First-principles data

Task: estimate the transition-state theory on optB88-vdW//r2SCAN+rVV10 result for the reaction MoCl5 → MoCl4* + Cl* at a full inhibitor layer of HCOOH (bound by HCOOH → CHO2* + ½ H2; 7.4 per nm²) on clean W(110) (in-plane cell area 1.48 nm², pressure of the gas 10 Pa) (remark: not checked against measurements; from a constrained structure, not a true saddle; the inhibitors move aside, over an unknown barrier; the top may be a constrained point on the way into the layer; with estimated vibrations).
Answer: log10(k/s⁻¹) from the adsorbed state at 400 °C 3.2

Q: What does transition-state theory on optB88-vdW//r2SCAN+rVV10 give for the reaction [C7H17NO2Si]H* + HfCl4 → [C7H17NO2Si]HfCl3* + HCl at a full inhibitor layer of (3-aminopropyl)triethoxysilane (bound by APTES + H* → SiC7H18NO2* + C2H6O; 1.4 per nm²) on a-SiO2 (4.1 OH/nm²) (in-plane cell area 1.45 nm², pressure of the gas 10 Pa) (remark: not checked against measurements; from a constrained structure, not a true saddle; one patch of a glass that a learned potential made; the products lie above the transition state; the slab has a lower form; with estimated vibrations)?
A: The log10(k/s⁻¹) from the adsorbed state at 250 °C is 3.0.